Within LDA, monoclinic ordered In0.75Ga0.25P0.75As0.25 in Cm, #8 (+1.2% (001) biaxial strain) is found to have an energy relative to the unstrained cell of 2.510 meV/atom and a mean in-plane stress, positive in tension of 1.389 GPa.